Computed values

We ran HSEsol on In1 Sb2 Sc1 Se6 [Pm] (remark: doubtful: it includes the strain energy of another functional's geometry) and found that its mixing energy relative to ScSbSe3 and InSbSe3 in the P21/m structure is 5.908 meV/atom.